amorphous InGaZnO4, Ga atom (bonded to 5 O; 3.38 Å from the defect) at an O vacancy holding two H (charge 0; as two H on metals; the missing O was bonded to 2 In and 1 Zn; nearest metals In at 2.0 Å, In at 2.4 Å, Zn at 3.2 Å, Ga at 3.3 Å and Ga at 3.6 Å) by HSE06 on r2SCAN geometries (remark: such values missed their lab check; a learned potential made the glass; the sign means little, as η is near 1) → ⁷¹Ga quadrupolar coupling constant C_Q -18.4 MHz